First-principles data

According to DFT-LDA, a CuInP2S6-type monolayer of CuBiP2S6 at the transition state of uniform reversal with its dipole opposite to the polar form's (the polar form is taken with its dipole pointing up, in an applied vertical field D/ε0, positive upward, atoms held fixed) (remark: not checked against measurements) has an energy relative to its polar form at 2 V/nm of 175.49 meV per 10-atom cell.